Calculated properties

formula	case	method	remark	C_Q (e²qQ/h) of ¹⁷O [MHz]	quadrupole asymmetry parameter η
a-InGaZnO₄ at a low density of 5.24 g/cm³	O atom (bonded to 2 In and 2 Zn at 2.02 to 2.12 Å), quenched structure 7, no defects	DFT-r2SCAN	such values missed their lab check; a learned potential made the glass	1.70	0.78